Computed values

| compound | system | functional | remark | log10(kf/s⁻¹) at 200 °C | log10(kf/s⁻¹) at 300 °C | log10(kf/s⁻¹) at 400 °C |
|---|---|---|---|---|---|---|
| reaction Rh(CH2CHCHCH2)(Cp)* → Rh(cyclo[CCHCHCHCH])(CH2CHCHCH2)* + H* on Rh(111) precovered with 10.2 O per nm² | surface cell area 1.57 nm² | harmonic transition-state theory on r2SCAN+rVV10//rev-vdW-DF2 | the same calculation in rev-vdW-DF2 missed its lab check on clean surfaces' barriers; an adsorbate's ring lies on the surface, and has nearly left its metal; only an estimate, as no saddle converged; the slab's lower magnetic state isn't used; may be too fast, as any rise to the separated fragments isn't counted | 5.5 | 6.9 | 7.9 |